Computed values

| formula | space group | case | theory | result | expt. |
|---|---|---|---|---|---|
| Hf2Ru5Ga2 | Cmcm | (110) surface | r²SCAN | surface energy per unit area 2.35 J/m2 | - |
| Al3BN4 | I-42m | - | r²SCAN | magnetization M 0.00 μB per atom | - |
| V2W2O11 | C2/m | - | r²SCAN | r2SCAN electronic dielectric constant 5.64 | - |
| Sc17SnSe18S18 | P1 | - | r²SCAN | atomic volume 21.7 A^3/atom | - |
| Mn2Co | I4/mmm | - | r²SCAN | magnetization M 0.00 μB per atom | - |
| 3C-SiC | F-43m | - | r²SCAN | r2SCAN electronic dielectric constant 6.51 | electronic permittivity = 6.48 (zincblende) |
| BaThS3 | Cmcm | S vacancy | the study of a defect in HSE06 (on r²SCAN's structures) | depth of the deepest anion vacancy level from the nearest band edge (HSE06) 0.32 eV | - |
| Sn5(PO4)6 | R3 | - | r²SCAN | electron self-trapping energy 1.35 eV; separation between the self-trapped electron level and the bottom of the conduction band 3.12 eV; Sn-site electron polaron level below the conduction band edge 3.12 eV | - |